Calculated properties

B2AsSb in R3m, (11-20) surface, 7.2 Å film by HSE06@PBE -> computed bandgap 1.07 eV
wurtzite ZnSe in P63mc by GGA-PBEsol -> computed bandgap 1.27 eV; vs expt.: band gap 2.8 eV (wurtzite, 0 K, direct)
Al4AsP2Sb (11-20) in R3m, No. 160, 6.1-Å-thick slab by GGA-PBE (remark: doubtful: the gap is so narrow that the bands may be crossed or inverted) -> computed bandgap 0.10 eV
inverse perovskite OSnSr3 by WC -> computed bandgap 0.00 eV
AlGa3Te2Se2, sheet by PBE0@PBE -> computed bandgap 2.88 eV
GaInN3Sc (11-20) in P3m1, No. 156, 9.5-Å-thick slab by GGA-PBE (remark: doubtful: the gap is so narrow that the bands may be crossed or inverted) -> computed bandgap 0.08 eV
GeNiPd (001) in P4/nmm, No. 129, 6.2-Å-thick slab by GGA-PBEsol -> computed bandgap 0.00 eV
wurtzite cadmium(II) selenide (11-20), 6.5-Å-thick slab by HSE06@PBE -> computed bandgap 2.59 eV; vs expt.: bulk CdSe (P63mc): band gap 1.7 eV (bulk)
Al2As3In3P2 in Cm, No. 8 by GGA-PBEsol -> computed bandgap 0.81 eV
AsGa3P2 (110) in Cmc2_1, No. 36, 7.6-Å-thick slab by HSE06@PBE -> computed bandgap 2.33 eV
Pb4SSe2Te (110) in P4mm, No. 99, 12.3-Å-thick slab by HSE -> computed bandgap 1.27 eV
CdGa2S4 in C2 by GGA-PBE -> computed bandgap 2.26 eV; vs expt.: CdGa2S4 (defect chalcopyrite, I-4): band gap 3.44 eV (298 K)
Al3As3Ga2P2 (100) in Imm2, No. 44, 8.0-Å-thick slab by HSE06+D3(BJ) -> computed bandgap 1.91 eV
AlGa2Sb3 (11-20) in P3m1, No. 156, 6.6-Å-thick slab by HSE06@PBE -> computed bandgap 0.59 eV
SiSe2 (silicon(IV) selenide), 2D slab by HSE -> computed bandgap 3.70 eV
CdHgSSe in P3m1, (11-20) surface, 8.4 Å film by HSE -> computed bandgap 2.16 eV
Al2As2InP (010) in Cm, No. 8, 6.1-Å-thick slab by PBE+D4 -> computed bandgap 0.44 eV
MoPtSe6Sn in R3, No. 146 by HSEsol -> computed bandgap 0.00 eV
B2 FeTi (110), 12.4-Å-thick slab by r²SCAN -> computed bandgap 0.00 eV; vs expt.: bulk FeTi (CsCl type, Pm-3m): band gap 0 eV (a metal, no gap)
S4SnZr in P2/m, No. 10, 2D slab, 1-layer by PBE+D3(BJ) -> computed bandgap 0.29 eV
rhombohedral lanthanum gallium oxide in R-3c, No. 167 by GGA-PBE -> computed bandgap 3.76 eV; vs expt.: LaGaO3 (orthorhombic perovskite, Pnma): band gap 4.4 eV
ordered Sn0.6Ge0.4 in P4/mbm, No. 127 by WC -> computed bandgap 0.00 eV
HfTiN2 in C2/m, (010) surface, 6.1 Å film by GGA-PBE -> computed bandgap 0.00 eV
ordered In0.5Al0.5Sb in P3m1, No. 156 by PBE0@PBE -> computed bandgap 1.58 eV